Relaxed structures from a DFT study of the etch step *Y + *OH + HF(g) → *Y-F + H2O(g) (HF turning OH into H2O; once the site has reacted with 1 HF) on bare bixbyite Y2O3(111)

They can include metastable forms, forms that only their symmetry keeps from distorting, and reference structures, such as a clean host or a free molecule. Many lattices were held, and may come from another functional. Learned potentials proposed many of the starting structures, and made any amorphous part.

A slab (2 F, 2 H, 72 O and 48 Y atoms), relaxed in r2SCAN+rVV10 with the first 40 atoms held:
124
Lattice="14.9658 0 0 -7.4829 12.9608 0 0 0 22.5" pbc="T T F"
O -0.028 6.558 6
O -1.793 9.699 6
O 1.81 9.658 6
O 3.585 6.307 6.317
O -3.818 6.697 6.316
O 0.222 12.912 6.317
O 9.199 3.11 6.449
O 7.665 6.412 6.45
O 10.955 0.029 6.457
O 5.573 3.434 6.451
O 2.027 3.454 6.459
O 9.457 9.473 6.458
Y -0.003 8.639 6.75
Y 7.278 2.026 6.811
Y 9.565 5.29 6.811
Y 5.596 5.64 6.811
Y -1.866 5.791 6.893
Y 3.394 8.45 6.894
Y -1.538 11.675 6.894
Y 11.103 2.109 7.04
Y 3.754 2.286 7.041
Y 1.62 5.534 7.039
Y 7.582 8.562 7.041
Y -3.504 8.785 7.039
Y 1.873 11.597 7.039
Y 0.318 2.337 7.259
Y -5.621 11.512 7.259
Y 5.294 12.068 7.259
O 1.976 0.774 7.368
O 13.301 1.325 7.368
O 7.161 10.857 7.368
O 5.379 0.816 7.641
O 11.563 4.25 7.64
O 5.496 7.889 7.642
O -0.355 4.382 7.806
O 3.86 10.463 7.806
O -3.515 11.071 7.805
O -1.696 7.598 8.076
O 1.743 7.694 8.076
O -0.058 10.624 8.076
O 7.518 2.315 8.957
O 5.666 5.277 8.969
O 9.207 5.424 8.968
O 11.011 1.908 9.206
O 3.616 2.471 9.211
O 7.82 8.574 9.21
O 2.048 12.127 9.342
O 1.985 5.129 9.367
O -4.05 8.663 9.366
O -5.804 11.649 9.446
O 5.52 12.151 9.441
O 0.268 2.096 9.462
Y 2.136 0.881 9.82
Y 5.599 1.315 9.835
Y 11.014 4.172 9.808
Y 5.837 7.438 9.797
Y 7.177 10.668 9.798
Y 13.104 1.383 9.905
Y -0.012 4.318 10.033
Y 7.469 4.332 10.005
Y -3.73 10.803 10.022
Y 3.732 10.817 10.032
Y 9.085 1.2 10.132
Y 3.935 4.46 10.202
Y 1.828 7.256 10.216
Y 9.383 7.303 10.224
Y -2.135 7.769 10.205
Y 0.321 10.931 10.227
O -0.288 6.534 10.617
O 5.462 9.454 10.643
O -1.689 9.951 10.588
O 12.94 3.481 10.727
O 2.027 9.454 10.665
O -3.46 12.954 10.7
O 7.173 0.051 10.828
O 11.341 6.16 10.826
O 3.951 6.711 10.804
O 5.747 3.235 11.04
O 9.266 3.43 11.013
O 7.394 6.372 11.058
O 1.652 1.035 11.965
O 7.491 10.998 11.968
O 13.123 0.85 12.073
O 9.525 0.891 12.188
O 0.333 4.248 12.258
O -3.965 10.548 12.25
O 3.735 11.147 12.275
O 3.376 4.331 12.361
O 9.575 7.844 12.39
O 0.329 10.688 12.609
O -1.986 7.873 12.678
Y -0.327 6.31 12.8
O 1.656 7.329 12.752
Y -1.825 10.106 12.776
Y 2.244 9.573 12.906
Y 5.632 9.894 12.857
Y -1.675 3.091 13.027
Y 11.206 6.376 13
Y 3.827 6.454 12.975
Y -3.938 12.812 13.012
Y 7.567 0.027 13.126
Y 9.029 9.939 13.131
Y 0.035 0.059 13.155
Y 1.852 2.853 13.16
Y 9.331 3.051 13.18
Y 5.409 3.304 13.209
Y 7.665 6.612 13.224
Y 11.249 0.226 13.278
O 4.124 8.507 13.394
O 7.312 2.229 13.543
O -2.048 5.184 13.592
O 9.369 5.242 13.584
O 5.76 5.484 13.574
O -1.92 12.155 13.558
O 3.787 1.933 13.74
O 7.274 8.711 13.734
O 11.321 2.372 13.758
O 0.001 2.043 14.047
O -5.741 11.925 14.027
O 5.465 11.75 14.434
F 1.86 12.661 14.48
H 4.153 10.959 14.949
F 3.316 10.499 15.155
H 5.89 11.791 15.3

A slab (2 F, 2 H, 72 O and 48 Y atoms), relaxed in r2SCAN+rVV10 with the first 40 atoms held:
124
Lattice="14.9658 0 0 -7.4829 12.9608 0 0 0 22.5" pbc="T T F"
O -0.028 6.558 6
O -1.793 9.699 6
O 1.81 9.658 6
O 3.585 6.307 6.317
O -3.818 6.697 6.316
O 0.222 12.912 6.317
O 9.199 3.11 6.449
O 7.665 6.412 6.45
O 10.955 0.029 6.457
O 5.573 3.434 6.451
O 2.027 3.454 6.459
O 9.457 9.473 6.458
Y -0.003 8.639 6.75
Y 7.278 2.026 6.811
Y 9.565 5.29 6.811
Y 5.596 5.64 6.811
Y -1.866 5.791 6.893
Y 3.394 8.45 6.894
Y -1.538 11.675 6.894
Y 11.103 2.109 7.04
Y 3.754 2.286 7.041
Y 1.62 5.534 7.039
Y 7.582 8.562 7.041
Y -3.504 8.785 7.039
Y 1.873 11.597 7.039
Y 0.318 2.337 7.259
Y -5.621 11.512 7.259
Y 5.294 12.068 7.259
O 1.976 0.774 7.368
O 13.301 1.325 7.368
O 7.161 10.857 7.368
O 5.379 0.816 7.641
O 11.563 4.25 7.64
O 5.496 7.889 7.642
O -0.355 4.382 7.806
O 3.86 10.463 7.806
O -3.515 11.071 7.805
O -1.696 7.598 8.076
O 1.743 7.694 8.076
O -0.058 10.624 8.076
O 7.539 2.29 8.973
O 5.663 5.271 8.978
O 9.203 5.407 8.971
O 11.005 1.901 9.214
O 3.628 2.484 9.22
O 7.819 8.568 9.211
O 1.998 5.14 9.381
O -4.064 8.65 9.354
O -5.811 11.657 9.439
O 2.041 12.133 9.356
O 5.523 12.15 9.44
O 0.271 2.099 9.46
Y 2.142 0.886 9.82
Y 5.602 1.319 9.841
Y 11.01 4.162 9.807
Y 5.847 7.435 9.799
Y 7.177 10.664 9.805
Y 13.107 1.384 9.902
Y -0.004 4.325 10.028
Y 7.472 4.32 10.006
Y -3.75 10.796 10.011
Y 3.735 10.808 10.017
Y 9.1 1.187 10.2
Y 3.937 4.476 10.238
Y 1.83 7.274 10.231
Y 9.38 7.294 10.227
Y -2.147 7.757 10.197
Y 0.295 10.922 10.213
O -0.288 6.539 10.612
O -1.725 9.937 10.558
O 12.944 3.49 10.714
O 5.465 9.439 10.664
O 2.02 9.477 10.657
O -3.449 12.948 10.69
O 11.33 6.146 10.825
O 3.962 6.743 10.838
O 7.182 0.058 10.869
O 9.267 3.403 11.036
O 5.752 3.237 11.063
O 7.401 6.356 11.058
O 1.676 1.059 11.959
O 7.512 10.991 11.956
O 13.114 0.882 12.071
O -3.991 10.55 12.231
O 3.775 11.146 12.225
O 9.534 0.855 12.31
O 0.339 4.255 12.251
O 3.382 4.386 12.41
O 9.581 7.837 12.397
O 0.229 10.643 12.513
O 1.65 7.368 12.729
O -2.002 7.856 12.665
Y -0.319 6.323 12.794
Y -1.879 10.078 12.754
Y 2.198 9.688 12.896
Y 5.622 9.907 12.881
Y -1.655 3.101 13.001
Y 11.205 6.356 13
Y 3.822 6.536 13.009
Y -3.931 12.821 13.003
Y 9.023 9.938 13.135
Y 0.08 12.904 13.12
Y 0.05 0.052 13.167
Y 1.864 2.87 13.164
Y 9.32 3.033 13.201
Y 5.421 3.32 13.233
Y 7.671 6.607 13.225
Y 11.328 0.133 13.315
O 7.315 2.176 13.592
O -2.035 5.185 13.591
O 9.366 5.226 13.594
O 5.755 5.518 13.587
O 4.034 8.62 13.566
O -1.926 12.126 13.575
O 3.803 1.945 13.732
O 7.26 8.697 13.714
O 11.332 2.41 13.808
O 0.004 2.056 14.045
O -5.713 11.932 14.013
F 5.759 11.841 14.126
F 1.967 11.832 14.199
H 11.572 1.636 15.251
O 11.558 0.718 15.67
H 12.405 0.574 16.103

A slab (2 F, 2 H, 72 O and 48 Y atoms), relaxed in r2SCAN+rVV10 with the first 40 atoms held:
124
Lattice="14.9658 0 0 -7.4829 12.9608 0 0 0 22.5" pbc="T T F"
O -0.028 6.558 6
O -1.793 9.699 6
O 1.81 9.658 6
O 3.585 6.307 6.317
O -3.818 6.697 6.316
O 0.222 12.912 6.317
O 9.199 3.11 6.449
O 7.665 6.412 6.45
O 10.955 0.029 6.457
O 5.573 3.434 6.451
O 2.027 3.454 6.459
O 9.457 9.473 6.458
Y -0.003 8.639 6.75
Y 7.278 2.026 6.811
Y 9.565 5.29 6.811
Y 5.596 5.64 6.811
Y -1.866 5.791 6.893
Y 3.394 8.45 6.894
Y -1.538 11.675 6.894
Y 11.103 2.109 7.04
Y 3.754 2.286 7.041
Y 1.62 5.534 7.039
Y 7.582 8.562 7.041
Y -3.504 8.785 7.039
Y 1.873 11.597 7.039
Y 0.318 2.337 7.259
Y -5.621 11.512 7.259
Y 5.294 12.068 7.259
O 1.976 0.774 7.368
O 13.301 1.325 7.368
O 7.161 10.857 7.368
O 5.379 0.816 7.641
O 11.563 4.25 7.64
O 5.496 7.889 7.642
O -0.355 4.382 7.806
O 3.86 10.463 7.806
O -3.515 11.071 7.805
O -1.696 7.598 8.076
O 1.743 7.694 8.076
O -0.058 10.624 8.076
O 7.533 2.308 8.964
O 5.673 5.278 8.974
O 9.209 5.419 8.972
O 11.009 1.908 9.209
O 3.624 2.479 9.213
O 7.818 8.577 9.214
O 1.996 5.125 9.367
O -4.052 8.66 9.361
O -5.807 11.651 9.445
O 2.047 12.136 9.351
O 5.511 12.15 9.443
O 0.274 2.096 9.456
Y 2.141 0.882 9.822
Y 5.598 1.325 9.829
Y 11.017 4.171 9.809
Y 5.844 7.445 9.803
Y 7.171 10.67 9.812
Y 13.112 1.389 9.882
Y -0.006 4.317 10.028
Y 7.476 4.33 10.01
Y -3.735 10.801 10.019
Y 3.723 10.806 10.036
Y 9.096 1.199 10.168
Y 3.944 4.468 10.215
Y 1.829 7.247 10.212
Y 9.384 7.303 10.225
Y -2.135 7.769 10.202
Y 0.316 10.933 10.221
O -0.293 6.528 10.609
O 2.004 9.446 10.624
O -1.695 9.95 10.582
O 12.946 3.485 10.717
O 5.454 9.456 10.675
O -3.448 12.951 10.689
O 7.171 0.073 10.84
O 11.339 6.16 10.828
O 3.964 6.725 10.817
O 5.754 3.238 11.05
O 9.276 3.413 11.03
O 7.401 6.369 11.061
O 13.137 0.864 12.043
O 1.683 1.053 11.96
O 7.496 11.003 11.967
O 0.341 4.252 12.248
O -3.965 10.548 12.245
O 9.525 0.851 12.256
O 3.69 11.135 12.288
O 3.395 4.359 12.382
O 9.577 7.846 12.394
O 0.31 10.719 12.568
O 1.666 7.302 12.704
O -1.978 7.873 12.673
Y -0.324 6.305 12.791
Y -1.832 10.105 12.771
Y 2.192 9.523 12.883
Y 5.606 9.93 12.908
Y -1.657 3.097 13.019
Y 11.21 6.379 13.001
Y 3.85 6.486 12.989
Y -3.938 12.822 13.002
Y 7.528 0.031 13.086
Y 9.023 9.945 13.129
Y 0.048 0.056 13.185
Y 11.355 0.216 13.239
Y 1.869 2.865 13.157
Y 9.35 3.042 13.198
Y 5.419 3.32 13.219
Y 7.677 6.621 13.227
O 4.084 8.552 13.506
O 7.324 2.223 13.564
O -2.045 5.183 13.585
O 9.38 5.238 13.589
O 5.773 5.502 13.582
O -1.923 12.155 13.56
O 3.807 1.943 13.737
O 7.263 8.716 13.73
O 11.343 2.353 13.765
O 0.016 2.065 14.038
O -5.714 11.929 14.021
O 5.679 11.914 14.27
F 1.891 12.517 14.616
H 1.869 11.304 14.973
F 1.893 10.266 15.09
H 5.787 11.768 15.216

A slab (2 F, 71 O and 48 Y atoms), relaxed in r2SCAN+rVV10 with the first 40 atoms held:
121
Lattice="14.9658 0 0 -7.4829 12.9608 0 0 0 22.5" pbc="T T F"
O -0.028 6.558 6
O -1.793 9.699 6
O 1.81 9.658 6
O 3.585 6.307 6.317
O -3.818 6.697 6.316
O 0.222 12.912 6.317
O 9.199 3.11 6.449
O 7.665 6.412 6.45
O 10.955 0.029 6.457
O 5.573 3.434 6.451
O 2.027 3.454 6.459
O 9.457 9.473 6.458
Y -0.003 8.639 6.75
Y 7.278 2.026 6.811
Y 9.565 5.29 6.811
Y 5.596 5.64 6.811
Y -1.866 5.791 6.893
Y 3.394 8.45 6.894
Y -1.538 11.675 6.894
Y 11.103 2.109 7.04
Y 3.754 2.286 7.041
Y 1.62 5.534 7.039
Y 7.582 8.562 7.041
Y -3.504 8.785 7.039
Y 1.873 11.597 7.039
Y 0.318 2.337 7.259
Y -5.621 11.512 7.259
Y 5.294 12.068 7.259
O 1.976 0.774 7.368
O 13.301 1.325 7.368
O 7.161 10.857 7.368
O 5.379 0.816 7.641
O 11.563 4.25 7.64
O 5.496 7.889 7.642
O -0.355 4.382 7.806
O 3.86 10.463 7.806
O -3.515 11.071 7.805
O -1.696 7.598 8.076
O 1.743 7.694 8.076
O -0.058 10.624 8.076
O 7.531 2.298 8.969
O 5.664 5.274 8.978
O 9.204 5.412 8.971
O 11.006 1.902 9.21
O 3.626 2.484 9.22
O 7.819 8.572 9.212
O 2.041 12.13 9.349
O 1.997 5.137 9.381
O -4.06 8.653 9.356
O -5.81 11.655 9.442
O 5.52 12.149 9.439
O 0.274 2.1 9.458
Y 2.14 0.885 9.823
Y 5.598 1.322 9.84
Y 11.012 4.163 9.809
Y 5.848 7.438 9.801
Y 7.176 10.667 9.811
Y 13.112 1.387 9.894
Y -0.008 4.321 10.032
Y 7.474 4.324 10.01
Y -3.746 10.798 10.013
Y 3.734 10.805 10.013
Y 9.093 1.191 10.175
Y 3.939 4.477 10.237
Y 1.827 7.266 10.23
Y 9.382 7.296 10.226
Y -2.144 7.759 10.199
Y 0.297 10.926 10.213
O -0.29 6.536 10.614
O -1.716 9.94 10.566
O 12.942 3.487 10.721
O 5.465 9.442 10.671
O 2.014 9.471 10.653
O -3.45 12.948 10.689
O 11.332 6.151 10.824
O 3.962 6.743 10.837
O 7.175 0.057 10.858
O 9.271 3.404 11.032
O 5.753 3.238 11.063
O 7.402 6.36 11.059
O 1.676 1.053 11.963
O 7.501 10.998 11.968
O 13.134 0.874 12.051
O -3.985 10.547 12.233
O 3.757 11.14 12.218
O 9.525 0.848 12.267
O 0.34 4.256 12.252
O 3.388 4.389 12.408
O 9.579 7.838 12.398
O 0.25 10.659 12.537
O 1.65 7.364 12.724
O -1.996 7.859 12.67
Y -0.321 6.313 12.796
Y -1.87 10.084 12.759
Y 2.2 9.667 12.881
Y 5.615 9.921 12.89
Y -1.67 3.083 13.027
Y 11.206 6.361 12.999
Y 3.83 6.532 13.008
Y -3.931 12.822 13.003
Y 9.022 9.94 13.134
Y 0.085 12.919 13.113
Y 0.049 0.057 13.184
Y 1.866 2.871 13.159
Y 9.345 3.023 13.202
Y 5.428 3.321 13.232
Y 7.676 6.609 13.225
Y 11.325 0.169 13.255
O 7.33 2.183 13.589
O -2.045 5.176 13.588
O 9.375 5.221 13.588
O 5.76 5.519 13.587
O 4.035 8.619 13.567
O -1.921 12.133 13.568
O 3.81 1.947 13.726
O 7.255 8.701 13.71
O 11.331 2.316 13.789
O 0.015 2.062 14.037
O -5.71 11.928 14.014
F 5.694 11.89 14.139
F 2.011 11.963 14.258

A slab (2 F, 71 O and 48 Y atoms), relaxed in r2SCAN+rVV10 with the first 40 atoms held:
121
Lattice="14.9658 0 0 -7.4829 12.9608 0 0 0 22.5" pbc="T T F"
O -0.028 6.558 6
O -1.793 9.699 6
O 1.81 9.658 6
O 3.585 6.307 6.317
O -3.818 6.697 6.316
O 0.222 12.912 6.317
O 9.199 3.11 6.449
O 7.665 6.412 6.45
O 10.955 0.029 6.457
O 5.573 3.434 6.451
O 2.027 3.454 6.459
O 9.457 9.473 6.458
Y -0.003 8.639 6.75
Y 7.278 2.026 6.811
Y 9.565 5.29 6.811
Y 5.596 5.64 6.811
Y -1.866 5.791 6.893
Y 3.394 8.45 6.894
Y -1.538 11.675 6.894
Y 11.103 2.109 7.04
Y 3.754 2.286 7.041
Y 1.62 5.534 7.039
Y 7.582 8.562 7.041
Y -3.504 8.785 7.039
Y 1.873 11.597 7.039
Y 0.318 2.337 7.259
Y -5.621 11.512 7.259
Y 5.294 12.068 7.259
O 1.976 0.774 7.368
O 13.301 1.325 7.368
O 7.161 10.857 7.368
O 5.379 0.816 7.641
O 11.563 4.25 7.64
O 5.496 7.889 7.642
O -0.355 4.382 7.806
O 3.86 10.463 7.806
O -3.515 11.071 7.805
O -1.696 7.598 8.076
O 1.743 7.694 8.076
O -0.058 10.624 8.076
O 7.556 2.273 8.976
O 5.671 5.264 8.97
O 9.206 5.378 8.973
O 10.996 1.898 9.222
O 3.625 2.49 9.208
O 7.804 8.58 9.211
O -4.045 8.663 9.345
O 0.282 2.098 9.441
O 2.012 5.12 9.357
O -5.813 11.663 9.441
O 2.034 12.124 9.386
O 5.513 12.143 9.455
Y 2.142 0.88 9.811
Y 5.579 1.339 9.809
Y 13.124 1.404 9.835
Y 11.018 4.195 9.841
Y 5.851 7.438 9.8
Y 7.198 10.662 9.875
Y 0 4.313 10.016
Y 7.479 4.316 10.01
Y -3.734 10.8 10.015
Y 3.734 10.803 10.028
Y 9.102 1.183 10.218
Y 3.949 4.473 10.223
Y 1.829 7.224 10.198
Y 9.387 7.296 10.198
Y -2.133 7.758 10.211
Y 0.266 10.91 10.234
O -0.269 6.502 10.564
O 1.977 9.451 10.625
O -1.718 9.964 10.65
O 4.036 0.012 10.669
O -2.012 3.487 10.7
O 5.448 9.442 10.712
O 7.14 0.059 10.832
O 3.966 6.735 10.823
O 11.324 6.187 10.862
O 7.375 6.329 11.037
O 5.75 3.231 11.057
O 9.278 3.366 11.064
O 13.171 0.887 11.987
O 1.669 1.049 11.953
O 7.517 10.958 12.033
O 0.333 4.237 12.238
O -4.028 10.607 12.184
O 9.464 7.834 12.288
O 3.681 11.131 12.301
O 9.477 0.742 12.39
O 3.381 4.382 12.394
O -1.87 7.841 12.528
O 1.669 7.31 12.677
O 0.297 10.721 12.724
Y -0.324 6.299 12.761
Y 2.168 9.521 12.8
Y 5.647 9.898 12.937
Y -2.018 10.023 12.893
Y 7.36 0.044 13.005
Y -1.655 3.147 13.008
Y 3.849 6.51 12.995
Y -3.978 12.83 12.979
Y 11.475 0.244 13.116
Y -3.756 6.603 13.116
Y 0.088 0.018 13.185
Y 1.853 2.864 13.157
Y 9.354 3.072 13.234
Y 5.4 3.343 13.224
Y 7.685 6.612 13.202
Y 9.161 9.845 13.303
O 7.31 2.229 13.581
O -2.073 5.228 13.569
O 9.404 5.264 13.599
O 5.756 5.516 13.581
O 4.027 8.593 13.579
O -2.001 12.129 13.581
O 3.799 1.954 13.721
O 11.352 2.329 13.749
O 7.266 8.685 13.774
O -0.004 2.057 14.017
O -5.698 11.943 14.043
F 5.672 11.932 14.14
F -3.827 8.754 14.246
